Simulation summary

rock salt InAs, Ag substitutional on In (Ag_In), 1/16 substitution; LDA (remark: doubtful: it includes the strain energy of another functional's geometry); substitutional energy 0.86 eV
Y3TaO7 [No. 63], Hf substitutional on Y (Hf_Y) (8-fold site), 1/12 substitution; PBEsol; substitutional energy 2.53 eV
GaP, Br substitutional on P (Br_P), 1/16 substitution; SevenNet-0 (machine-learned potential); substitutional energy 0.11 eV
CaAu2Zn2Ga2 [No. 166], Ag substitutional on Zn (Ag_Zn), 1/8 substitution; PBEsol; substitutional energy 0.04 eV
rutile-type IrO2, Nb substitutional on Ir (Nb_Ir), 1/8 substitution; HSE06 (remark: doubtful: it includes the strain energy of another functional's geometry); substitutional energy -6.26 eV
Cr2GaC MAX phase [No. 194], Ni substitutional on Ga (Ni_Ga), 1/8 substitution; r²SCAN; substitutional energy 0.69 eV
HfGeO4 [No. 113], Sb substitutional on Ge (Sb_Ge), 1/4 substitution; r²SCAN; substitutional energy 2.02 eV
Co4N [Pm-3m], P substituting for N, 1 in 8; LDA (remark: doubtful: it includes the strain energy of another functional's geometry); substitutional energy 1.04 eV
TaTe4 [C2/c], Mg substituting for Ta, 1 in 6; WC (remark: doubtful: it includes the strain energy of another functional's geometry); substitutional energy 0.25 eV
BaAu [Pnma], Cu substituting for Au, 1 in 16; SevenNet-l3i5 (machine-learned potential); substitutional energy 1.41 eV
AlN [No. 160], P substitutional on N (P_N) (site 2 of 5), 1/35 substitution; LDA (remark: doubtful: it includes the strain energy of another functional's geometry); substitutional energy 5.09 eV
Hf5Ti2C7 [P-1], O substituting for C (site 2 of 4), 1 in 14; MACE-MPA-0 (machine-learned potential); substitutional energy -4.04 eV
Y8ZnAl2 [No. 2], La substitutional on Y (La_Y) (next to 2 Al, 10 Y and 1 Zn), 1/24 substitution; r²SCAN; substitutional energy 0.08 eV
Mg2Zn6S7Se [Cm], In substituting for Zn (site 1 of 6), 1 in 12; r²SCAN; substitutional energy 1.85 eV
infinite-layer SrCuO2 [P4/mmm], Bi substituting for Cu, 1 in 8; r²SCAN; substitutional energy 0.46 eV
CoSn2 [I4/mcm], Au substituting for Co, 1 in 8; PBEsol; substitutional energy 0.46 eV